Calculations on monoclinic Al8As7Sb [Pm, No. 6] with PBEsol yield a bulk modulus B0 of 69 GPa.
Calculations on tetragonal GeO3Zr [I4/m, No. 87] with r²SCAN+rVV10 (remark: doubtful) yield a harmonic average of the effective mass of holes over crystal directions of 1.923 m0.
Calculations on Ga5AlP6 [C222] (+1.2% biaxial strain in the (001) plane) with r2SCAN yield a lowest Γ-point phonon frequency excluding acoustic modes (imaginary reported as negative) of 103.3 1/cm, an orientationally averaged electronic relative permittivity εr,∞ of 9.081 and a long-wavelength index of refraction (isotropic average) of 3.014.
Calculations on rock-salt rubidium bromide [Fm-3m, No. 225] with PET-OMat-S+D3(BJ) (machine-learned potential) yield a formation enthalpy of -2.0 eV per atom. Experiment gives RbBr (Fm-3m) a formation enthalpy of -394.59 kJ/mol (298 K).
With PBE, we obtain for ZrTiO4 [Cmmm] (remark: doubtful) a me* of 0.95 m0.
With RPBE, we obtain for cubic BiBr6Cs2Li [Fm-3m, No. 225] a harmonic average of the effective mass of holes over crystal directions of 1.480 m0.
With r2SCAN, we obtain for orthorhombic AlB4Cr3 [Pmmm, No. 47] a density of electronic states g(E) within roughly 0.2 eV on either side of the Fermi level of 0.407 states/eV per atom.
With PBE, we obtain for RuNi3N [C2/m] a density of electronic states g(E) within roughly 0.2 eV on either side of the Fermi level of 0.794 states/eV per atom.